DFT results

According to HSE06, GeO₆Pb₂ (P4₂/mnm) has a calculated energy gap of 0.66 eV.

According to r2SCAN+rVV10, K3BiO (Cm) has a mass density of 3.63 g/cc, an energy relative to competing phases of 20 meV per atom and a crystal binding energy relative to isolated atoms of 2.61 eV/atom.